Within r²SCAN, a regular Si-N bond near the interface of nitrided SiO2 on the polar faces of 4H-SiC (0.3 Å into the amorphous SiO2 from interface 1, the Si face, (0001), of 4H-SiC against nitrided SiO2, total charge 0, reaction: Si-N + HF → Si-F + H-N) (remark: one path at one site in one model; an end point may not be fully relaxed; more than one step, with one saddle converged; not checked against measurements) is found to have an energy of the transition state relative to the neutral site alone and HF in the gas of 1.68 eV.